When NiLiF$_{4}$ in P2$_{1}$/c is calculated with r2SCAN+U (remark: the magnetic order is undecided), the largest atomic moment is 0.97 μB, the magnetisation is 0.19 T and the lead of parallel spins over the best other order is 0.0 meV per magnetic atom.